When CuAlW2O8 in No. 164 is calculated with DFT-PBEsol, the lowest zone-center optical phonon frequency (negative if imaginary) is -99.48 cm⁻¹, the direction-averaged optical dielectric constant is 4.432, the strong-absorption onset (α = 10 μm⁻¹) is 2.037 eV, the reflectance at 589 nm is 23.40 %, the refractive index at a wavelength of 589 nm is 2.708 and the k at 589 nm is 0.626.